First-principles data

half-Heusler TiCoAs by hybrid DFT (HSE06) => cell length a 5.527 Å, theoretical density 7.149 g/cc, nearest-neighbor distance averaged over all atoms 2.393 Å, mean bond length at the Co site for 8-fold coordination 2.393 Å